When TaMoSe4 (P-6m2) is calculated with r2SCAN+rVV10 (remark: doubtful: it includes the strain energy of another functional's geometry), the formation energy from the elements is -0.82 eV per atom.